[Te(HO2)2(OH)2(H2O)] species in an aqueous medium, square pyramidal, singlet, ligand bound by 2 O, protonated at O ×2; ligand, in any protonation state: peroxide by ωB97M-V/SMD//B3LYP-D4 with 12 explicit outer waters → sum of IAO charges on the outer-shell water molecules 0.04 e
[Ge(C6H4O2)(H2O)] species in an aqueous medium, trigonal pyramidal, singlet, ligand bound by 2 phenolic O; ligand, in any protonation state: catecholate by ωB97M-V/SMD//B3LYP-D4 with 12 explicit outer waters → sum of IAO charges on the outer-shell water molecules 0.03 e
[Mn(C6H4O2)(OH)(H2O)3]− in water, octahedral, sextet, ligand bound by 2 phenolic O; ligand, in any protonation state: catecholate by ωB97M-V/SMD//B3LYP-D4 with 12 explicit outer waters → sum of IAO charges on the outer-shell water molecules -0.43 e
[Ce(C3H3O4)(H2O)7]3+ cation in aqueous media, tricapped trigonal prismatic, singlet, ligand bound by 2 carboxyl O, protonated at carboxyl O; ligand, in any protonation state: malonate by ωB97M-V/SMD//B3LYP-D4 with 12 explicit outer waters → sum of IAO charges on the outer-shell water molecules 0.92 e